First-principles data

LAK on r2SCAN geometries run on amorphous InGaZnO4, Zn atom (bonded to 4 O; 3.60 Å from the defect) at an O vacancy (charge 0; the missing O was bonded to 1 Ga and 2 Zn; nearest metals Ga at 1.5 Å, Zn at 1.5 Å, Zn at 2.2 Å, Ga at 3.2 Å and Ga at 3.6 Å) (remark: such values missed their lab check; a learned potential made the glass) finished: C_Q (e²qQ/h) of ⁶⁷Zn = 14.7 MHz